Computed values

formula  symmetry  theory  result
Ga₂NiHf₆  #189  r2SCAN  ε_2 at 3 eV excluding the intraband (Drude) term 14; ε_2 at 5 eV excluding the intraband (Drude) term 9.4
Pd2CuSn  Fm-3m  r2SCAN  ε_2 at 3 eV excluding the intraband (Drude) term 5.1; ε_2 at 5 eV excluding the intraband (Drude) term 6.0
IrPd₂Te₄  #12  r2SCAN  ε_2 at 0.5 eV excluding the intraband (Drude) term 83; ε_2 at 0.75 eV excluding the intraband (Drude) term 59; ε_2 at 1 eV excluding the intraband (Drude) term 41; ε_2 at 1.25 eV excluding the intraband (Drude) term 30; ε_2 at 1.5 eV excluding the intraband (Drude) term 23; ε_2 at 2 eV excluding the intraband (Drude) term 16
PtSrGe  #198  r2SCAN  ε_2 at 3 eV excluding the intraband (Drude) term 12; ε_2 at 5 eV excluding the intraband (Drude) term 4.7
Cu₆PdNi  #123  r2SCAN  ε_2 at 0.5 eV excluding the intraband (Drude) term 20; ε_2 at 0.75 eV excluding the intraband (Drude) term 28; ε_2 at 1 eV excluding the intraband (Drude) term 33; ε_2 at 1.25 eV excluding the intraband (Drude) term 29; ε_2 at 1.5 eV excluding the intraband (Drude) term 24; ε_2 at 2 eV excluding the intraband (Drude) term 16
Ir₃SrGe₂  #191  r2SCAN  ε_2 at 3 eV excluding the intraband (Drude) term 8.2; ε_2 at 5 eV excluding the intraband (Drude) term 5.9
Ba₂SiN₂  #64  r2SCAN  ε_2 at 3 eV excluding the intraband (Drude) term 3.4; ε_2 at 5 eV excluding the intraband (Drude) term 4.3
CuMg₂Ca₈  #12  r2SCAN  ε_2 at 3 eV excluding the intraband (Drude) term 3.4; ε_2 at 5 eV excluding the intraband (Drude) term 2.7
SrIr2CuGa4  R-3m  r2SCAN  ε_2 at 3 eV excluding the intraband (Drude) term 9.1; ε_2 at 5 eV excluding the intraband (Drude) term 6.3
Al₂Zn₇Sr₃  #166  r2SCAN  ε_2 at 0.5 eV excluding the intraband (Drude) term 94; ε_2 at 0.75 eV excluding the intraband (Drude) term 64; ε_2 at 1 eV excluding the intraband (Drude) term 46; ε_2 at 1.25 eV excluding the intraband (Drude) term 39; ε_2 at 1.5 eV excluding the intraband (Drude) term 31; ε_2 at 2 eV excluding the intraband (Drude) term 16
AgSn4  P4/nbm  r2SCAN  ε_2 at 3 eV excluding the intraband (Drude) term 13; ε_2 at 5 eV excluding the intraband (Drude) term 2.9
MoTi₂C₂  #12  r2SCAN  ε_2 at 0.5 eV excluding the intraband (Drude) term 69; ε_2 at 0.75 eV excluding the intraband (Drude) term 43; ε_2 at 1 eV excluding the intraband (Drude) term 34; ε_2 at 1.25 eV excluding the intraband (Drude) term 25; ε_2 at 1.5 eV excluding the intraband (Drude) term 23; ε_2 at 2 eV excluding the intraband (Drude) term 18
MgYO  #64  r2SCAN  ε_2 at 0.5 eV excluding the intraband (Drude) term 54; ε_2 at 0.75 eV excluding the intraband (Drude) term 73; ε_2 at 1 eV excluding the intraband (Drude) term 44; ε_2 at 1.25 eV excluding the intraband (Drude) term 15; ε_2 at 1.5 eV excluding the intraband (Drude) term 7.6; ε_2 at 2 eV excluding the intraband (Drude) term 5.0
Al₂Ba₃Ge₄  #12  r2SCAN  ε_2 at 3 eV excluding the intraband (Drude) term 19; ε_2 at 5 eV excluding the intraband (Drude) term 7.4
Au₂PdMg₆  #164  r2SCAN  ε_2 at 3 eV excluding the intraband (Drude) term 5.6; ε_2 at 5 eV excluding the intraband (Drude) term 2.7
Fe2RhSi  F-43m  r2SCAN  ε_2 at 3 eV excluding the intraband (Drude) term 13; ε_2 at 5 eV excluding the intraband (Drude) term 10